Simulation summary

When ordered Ga0.75Al0.25As0.875Sb0.125 (space group Cm) is calculated with DFT-r2SCAN, the volume per atom is 24 Å³/atom.

We ran SevenNet-0 (machine-learned potential) on Au5In2 (space group C2/c) and found that its volume per atom is 20 Å³/atom.

We ran DFT-r2SCAN on Sc4Ir3RhPt4Zn4 (space group P-43m) and found that its volume per atom is 15 Å³/atom.

When MoCrP4 (space group Cm) is calculated with r2SCAN+rVV10, the volume per atom is 14 Å³/atom.

When PbF3 (space group I4/mmm) is calculated with DFT-r2SCAN, the volume per atom is 23 Å³/atom.

When VSn2PtS7Te (space group Cm) is calculated with SevenNet-0 (machine-learned potential), the volume per atom is 23 Å³/atom.

We ran rigid-ion Morse (force field) on ordered Sn0.25Si0.75O2 (space group P3m1) and found that its volume per atom is 20 Å³/atom.

We ran DFT-PBEsol on Ta2RuSi2 (space group C2/m) and found that its volume per atom is 15 Å³/atom.

We ran BEEF-vdW on Ru2RhPt (space group P4mm) and found that its volume per atom is 14 Å³/atom.

When CaPdP (space group Pmc2_1) is calculated with HISS, the volume per atom is 20 Å³/atom.

We ran HSE06+D3 on In3Al3Se2Te4 (space group Cm) and found that its volume per atom is 32 Å³/atom.

When Sr4BiTe2Br (space group I4/mmm) is calculated with r2SCAN+D3(BJ)-ATM, the volume per atom is 37 Å³/atom.

We ran SOGGA on La2Zn7Ag (space group Amm2) and found that its volume per atom is 19 Å³/atom.

We ran PET-OMat-S (machine-learned potential) on Pd6SnSb2 (space group P-62m) and found that its volume per atom is 18 Å³/atom.

We ran AM05 on Y3Sc2GaSe6 (space group Cm) and found that its volume per atom is 22 Å³/atom.

We ran DFT (LDA) on VCr3Pt12 (space group Im-3m) and found that its volume per atom is 14 Å³/atom.

We ran DFT-r2SCAN on BaSrCu2O3 (space group P-1) and found that its volume per atom is 20 Å³/atom.

We ran DFT (LDA) on RbNa2Au3Sb2 (space group R-3m) and found that its volume per atom is 25 Å³/atom.

We ran MACE-MPA-0 (machine-learned potential) on Sr6LiMgIn4 (space group C2/m) and found that its volume per atom is 35 Å³/atom.

When xenotime-type ScAsO4 is calculated with PET-MAD-S 1.6 (machine-learned potential), the volume per atom is 12 Å³/atom.

We ran PET-MAD-S 1.6 (machine-learned potential) on GaPtAg6 (space group P4/mmm) and found that its volume per atom is 17 Å³/atom.

When BaNiIrAs2 (space group F222) is calculated with DFT-PBEsol, the volume per atom is 20 Å³/atom.

When AcOH (space group R-3m) is calculated with DFT-PBEsol, the volume per atom is 17 Å³/atom.

When ReSeTe (space group F-43m) is calculated with DFT-r2SCAN, the volume per atom is 23 Å³/atom.

We ran DFT-PBEsol on Mg3SiTe (space group Pm-3m) and found that its volume per atom is 25 Å³/atom.

We ran DFT-PBEsol on Ce2Pd2Cd (space group P4/mbm) and found that its volume per atom is 22 Å³/atom.

When Pb4GeTe5 (space group R-3m) is calculated with DFT-r2SCAN, the volume per atom is 33 Å³/atom.

When LaLu3Co2Sn5 (space group Cm) is calculated with HSEsol, the volume per atom is 22 Å³/atom.

We ran PET-OMat-S (machine-learned potential) on VWO5 (space group C2/c) and found that its volume per atom is 15 Å³/atom.

We ran DFT-r2SCAN on Ag3SiTe4 (space group I-42m) and found that its volume per atom is 31 Å³/atom.

We ran SevenNet-0 (machine-learned potential) on ordered Ga0.75Al0.25P0.5Sb0.5 (space group R3m) and found that its volume per atom is 25 Å³/atom.

When V3Mo2Ru (space group Cmmm) is calculated with DFT-PBEsol, the volume per atom is 14 Å³/atom.